First-principles data

| crystal | system | method | Bader charge of the Ar atom (defect charge +2) [e] | Bader charge of the Ar atom (defect charge 0) [e] | Bader charge of the Ar atom (defect charge -1) [e] |
|---|---|---|---|---|---|
| baddeleyite-type hafnia | interstitial Ar atom | DFT-r2SCAN | -0.04 | -0.06 | -0.11 |